[Ru(OH)2(H2O)4]⁺ dissolved in water (oct., spin mult. 2) was studied in B3LYP-D4/C-PCM with no outer waters, where its Ru–OH bond length equals 1.943 Å, its shortest ruthenium–water bond length equals 2.113 Å and its length of the longest ruthenium–water bond equals 2.161 Å.